{"compound": "polar Pca2₁ Hf0.75Zr0.25O2 containing Ga on 12.5% of cation sites together with compensating O-site vacancies on 3.12% of O sites", "system": "stress-free, one quasi-random Hf21Zr7Ga4O62 cell, uniform polarization reversal with the polar and spacer layers swapping roles", "method": "r2SCAN+rVV10", "mean travel of the anions relative to the cations [Å]": 0.444, "effective charge of an anion over its travel [e]": -1.95}
{"compound": "polar Pca2₁ Hf0.25Zr0.75O2 containing Sr on 6.25% of cation sites together with compensating O-site vacancies on 3.12% of O sites", "system": "stress-free, one quasi-random Zr23Hf7Sr2O62 cell, uniform polarization reversal with oxygen crossing the cation planes, through Pbcm", "method": "r2SCAN+rVV10", "mean travel of the anions relative to the cations [Å]": 0.682, "effective charge of an anion over its travel [e]": -2.01}